Simulation summary

[r²SCAN ΔSCF] a-HfO2 between platinum (111) contacts, Pt atom (bonded to 9 Pt at 2.67 to 2.92 Å and 1 Hf at 3.44 Å; in the electrode's outer plane) in a stack (remark: atoms' shifts narrowly missed their lab check; one small model of the interface; the stack has a lower, rebuilt form): Pt 4f chemical shift from the mean binding energy in the electrode interior = -0.15 eV